First-principles data

formula; symmetry; system; functional; result
Cs2Ba4CuZn4Si29; I-4; (101) surface; r2SCAN meta-GGA; surface energy γ 0.85 J m⁻²
GaInO3; Pna2_1; -; DFT-LDA; E_f -2.00 eV per atom